[ωB97X-D3(BJ)] transition state of the gas-phase reaction Mo(MeCp)(CO)(NO) + Si(OH)(NH2)3 → MoH(OSi(NH2)3)(MeCp)(CO)(NO), singlet path; second reactant: a molecular model of a silanol on nitride; surface modeled: silicon nitride: distance between the H and O atoms of the bond being broken = 1.40 angstrom, MBO(H–O) for the breaking bond = 0.26, forming Mo–H bond length = 1.74 angstrom, Mayer bond order of the incipient Mo···H bond = 0.46, forming Mo–O bond length = 2.13 angstrom, Mayer bond order of the incipient Mo···O bond = 0.48
[ωB97X-D3(BJ)] gas-phase reaction H2O + cyclo[OSiH2OSiH2OSiH2OSiH2] → HOSiH2OSiH2OSiH2OSiH2OH, second reactant: a molecular model of a siloxane ring of four Si; surface modeled: silica: d(H–O) of the broken bond in the product = 2.02 angstrom, MBO(H···O) for the cleaved bond in the product = 0.03, H-O distance in the product (new bond) = 0.97 angstrom, H-O Mayer BO (bond formed, product) = 0.92, Si-O distance in the product (new bond) = 1.66 angstrom, Si-O Mayer BO (bond formed, product) = 1.12